First-principles data

- Ba2In5Al3 (P-4m2), -1.5% biaxial strain parallel to (001): r²SCAN lattice constant a 4.768 Å, lattice constant c 11.86 Å, density 5.729 g/cm³, mean distance to the nearest neighbour 2.971 Å, shortest distance from Al to its first shell of neighbours 2.741 Å, longest distance from Al to its first shell of neighbours 2.784 Å